crystal & space group & case & method & result & expt. \\
\hline
GeO₂ & C222₁, orthorhombic & - & GLLB-SC & calculated smallest direct gap 6.545 eV & GeO2 (rutile, P42/mnm): band gap 4.68 eV \\
Cd₅SSe₂Te₂ & R3m, rhombohedral & cell parameters taken from Hg₅SSe₂Te₂ & revPBE & calculated band gap 0.19 eV & - \\
Bi₂MnTe₄ & - & two-dimensional crystal, in-plane εxx = εyy = +2% & DFT-PBE & largest spin moment on one atom 4.240 μB; energy relative to the unstrained cell 5.036 meV/atom; mean in-plane stress, positive in tension 1.721 N/m & - \\
6R-TaS₂ & R3m, rhombohedral & initially R3m, polymorph 2 & PBE+D3(BJ) & calculated band gap 0.00 eV & - \\